Calculated properties

Q: What does rev-vdW-DF2 with HSE06 band edges give for carbon incorporated on the zirconium sublattice (CZr) in monoclinic zirconium dioxide in #14 (each chemical potential set to the energy per atom of the pure element) (remark: not checked against measurements)?
A: The midgap formation energy is 8.65 eV and the defect charge state q (E$_F$ at midgap) is 0.00 e.

Task: estimate the r2SCAN with HSE06 band edges result for phosphorus incorporated on the hafnium sublattice (PHf) in zircon-type hafnium silicate (each chemical potential set to the energy per atom of the pure element) (remark: not checked against measurements).
Answer: midgap formation energy 10.10 eV and defect charge state q (E$_F$ at midgap) -1 e

Q: What does r2SCAN+rVV10 with HSE06 band edges give for I on Te's site in alpha-As2Te3 in C2/m (on the 4i site with 3 As neighbours at a mean 2.82 Å, with the pure elements as reservoirs) (remark: a lower state may be missing; not checked against measurements)?
A: The midgap formation energy is 0.19 eV and the defect charge state q (E$_F$ at midgap) is 1 e.

Q: What does rev-vdW-DF2 with HSE06 band edges give for germanium incorporated on the molybdenum sublattice (GeMo) in 3R-molybdenum disulphide in #160 (each chemical potential set to the energy per atom of the pure element) (remark: not checked against measurements)?
A: The midgap formation energy is 4.80 eV and the defect charge state q (E$_F$ at midgap) is -1 e.

Q: What does hybrid DFT (HSE06) give for gallium incorporated on the zirconium sublattice (GaZr) in ordered Hf$_{0.5}$Zr$_{0.5}$O$_2$ in #65 (each chemical potential set to the energy per atom of the pure element) (remark: a hybrid suits this metal reservoir poorly; not checked against measurements)?
A: The midgap formation energy is 5.86 eV, the defect charge state q (E$_F$ at midgap) is -1 e, the defect formation energy of the +3 charge state for E$_F$ at the valence band edge is 4.89 eV and the defect formation energy of the -1 charge state for E$_F$ at the valence band edge is 8.52 eV.

Q: What does hybrid DFT (HSE06) give for Be on Si's site in 3C-SiC in F-43m (with the pure elements as reservoirs) (remark: not checked against measurements)?
A: The midgap formation energy is 3.73 eV, the defect charge state q (E$_F$ at midgap) is -1 e, the defect formation energy of the 0 charge state for E$_F$ at the valence band edge is 4.39 eV, the defect formation energy of the -1 charge state for E$_F$ at the valence band edge is 4.84 eV and the defect formation energy of the -2 charge state for E$_F$ at the valence band edge is 6.08 eV.

Q: What does r2SCAN with HSE06 band edges give for a sodium interstitial (Na$_{\mathrm{i}}$) in alpha-gallium(III) oxide (each chemical potential set to the energy per atom of the pure element) (remark: a lower state may be missing; not checked against measurements)?
A: The midgap formation energy is 0.46 eV and the defect charge state q (E$_F$ at midgap) is 1 e.

Task: estimate the r2SCAN with HSE06 band edges result for lithium incorporated on the cadmium sublattice (LiCd) in zinc-blende cadmium sulphide in #216 (each chemical potential set to the energy per atom of the pure element) (remark: not checked against measurements).
Answer: midgap formation energy -0.15 eV and defect charge state q (E$_F$ at midgap) -1 e

Q: What does r2SCAN with HSE06 band edges give for tin incorporated on the selenium sublattice (SnSe) in zinc-blende ZnSe in #216 (each chemical potential set to the energy per atom of the pure element) (remark: not checked against measurements)?
A: The midgap formation energy is 4.12 eV and the defect charge state q (E$_F$ at midgap) is 0.00 e.

Q: What does hybrid DFT (HSE06) give for carbon incorporated on the aluminum sublattice (CAl) in ordered In$_{0.125}$Al$_{0.875}$N in #8 (ordered alloy, 4-fold N-coordinated 4b site, mean host bond length 1.89 Å, pure-element chemical potentials) (remark: not checked against measurements)?
A: The midgap formation energy is 6.37 eV, the defect charge state q (E$_F$ at midgap) is 1 e, the defect formation energy of the +1 charge state for E$_F$ at the valence band edge is 4.09 eV, the defect formation energy of the 0 charge state for E$_F$ at the valence band edge is 7.44 eV and the defect formation energy of the -1 charge state for E$_F$ at the valence band edge is 11.35 eV.

Task: estimate the hybrid DFT (HSE06) result for As on B's site in zinc-blende BP in F-43m (with the pure elements as reservoirs) (remark: not checked against measurements).
Answer: midgap formation energy 4.36 eV, defect charge state q (E$_F$ at midgap) 2 e, defect formation energy of the +2 charge state for E$_F$ at the valence band edge 2.40 eV, defect formation energy of the +1 charge state for E$_F$ at the valence band edge 3.40 eV and defect formation energy of the 0 charge state for E$_F$ at the valence band edge 4.87 eV

Task: estimate the rev-vdW-DF2 with HSE06 band edges result for titanium incorporated on the yttrium sublattice (TiY) in trigonal yttrium oxyfluoride (each chemical potential set to the energy per atom of the pure element) (remark: not checked against measurements).
Answer: midgap formation energy 2.24 eV and defect charge state q (E$_F$ at midgap) 1 e